We ran DFT (r2SCAN) on Sb2Sc3Te in P6_3/mmc, No. 194 (under uniaxial strain of -1% in the [1-100] direction) and found that its lattice parameter along the a axis is 4.145 Å, its unit-cell edge length c is 20.46 Å, its density is 5.487 g/cc, its mean NN distance is 2.907 Å, its d_min(Te–first shell) is 3.016 Å and its first-shell Te bond distance (max.) is 3.027 Å.

We ran EAM (force field) on intermetallic Pt3Cu5 in I-4m2, No. 119 and found that its average volume per atom is 12.3 Å³/atom.